Computed values

compound & functional & remark & result \\
\hline
LaCd(100) [Pm$\bar{3}$m] grown on Sr$_2$TiO$_4$(001) [I4/mmm] & r2SCAN+rVV10 & this method failed a lab check: work of separation & W$_{sep}$ 1.85 J m⁻² \\
P-4m2 CdZnTe2(100) [zincblende (110)] on Pnma LaFeO3(100) & r2SCAN+rVV10 & - & W$_{sep}$ 0.71 J m⁻²; shortest interatomic distance across the interface 1.95 angstrom; interface dipole potential 0.66 eV \\
interface of AlP0.1875As0.8125 with AlP grown on AlP0.1875As0.8125(001) & HSE06 with spin–orbit coupling & - & CBO (AlP − AlP0.1875As0.8125) -0.360 eV; VBO (AlP0.1875As0.8125 − AlP) 0.296 eV; calculated band gap E$_g$ of AlP0.1875As0.8125 1.992 eV; calculated band gap E$_g$ of AlP 1.929 eV \\
NiBi$_2$ contact on In$_2$AsP(001) & r2SCAN & - & interface energy per unit area 0.53 J m⁻² \\